calcium nitride chloride (0001) in #166 | r2SCAN+rVV10 | surface formation energy 0.79 J m-2
Y2ReC2 in Pnma, (101) surface | r²SCAN | surface formation energy 1.69 J m-2
Ni4Sn3Si (101) in #11, non-spin-polarized | r²SCAN | surface formation energy 1.16 J m-2
LiGe2N3 (010) in #36 | r²SCAN | surface formation energy 1.65 J m-2
TCNE (210) in #14 | r2SCAN+rVV10 | surface formation energy 0.18 J m-2
Ti3Ir3Al2 (01-12) in #166 | r²SCAN | surface formation energy 1.42 J m-2
Sr3Zr4Ge(AsO4)8 (100) in #8 | r²SCAN | surface formation energy 0.57 J m-2
BaSrTi2O6 in P4/mmm, (201) surface | r²SCAN | surface formation energy 1.19 J m-2
CuInGeS4 (100) in #82 | r²SCAN (remark: may be polar) | surface formation energy 0.75 J m-2
Sr2InRuO6 in P21/c, (010) surface | r²SCAN | surface formation energy 1.35 J m-2
Zn2TiON2 (101) in #36 | r2SCAN+rVV10 | surface formation energy 1.78 J m-2
SbAsS3 (101) in #62 | r2SCAN+D4 | surface formation energy 0.23 J m-2